Computed values

* monoclinic calcium cobalt germanide Ca$_{2}$CoGe$_{2}$ (C2/m, no. 12): r2SCAN meta-GGA ρ$_{calc}$ 4.51 g/cm3, E$_{compound}$ − E$_{competing}$ phases 78 meV per atom, E$_{coh}$ per atom 3.86 eV per atom, electronic DOS g(E$_{F}$) 0.32 per eV per atom
* monoclinic Cu2 S4 Se1 (P2$_{1}$, no. 4): r2SCAN+rVV10 mean atomic volume 21 Å^3/atom